GGA-PBEsol gives the (110) face of CoAgAl2 (P4/mmm) (4.0 Å slab) a work function of 4.6 eV.
GGA-PBEsol gives the (101) surface of Zr2Au (I4/mmm) (6.3 Å film) a surface energy of 1.9 J/m2.
WC gives substitutional W on the Nb site (WNb) in TiNbCo4 (F-43m) (1 out of 4) a density of states within about 0.4 eV of the Fermi level of 1.535 states/eV per atom, a spin polarisation near the Fermi level of -10.43 % and a largest spin moment on one atom of 0.414 μB.
GGA-PBEsol gives the (11-20) face of ordered In0.5Ga0.5Sb0.5As0.5 (P3m1) (8.7 Å slab) an ionization energy of 4.9 eV.